First-principles data

rev-vdW-DF2 gives Sn5SSe5Te4 in #156 (under biaxial strain of +2% in the (0001) plane) a volume of 28.2 Å³/atom.

r2SCAN gives Al4AsSb3 in Pmm2 a volume of 27.8 Å³/atom.

HSE12s gives Ti4O5 in I4/m (+1% biaxial strain in the (001) plane) a volume of 10.0 Å³/atom.

PET-OMat-S (machine-learned potential) predicts that Mn5PbS6 in #156 has a volume of 24.2 Å³/atom.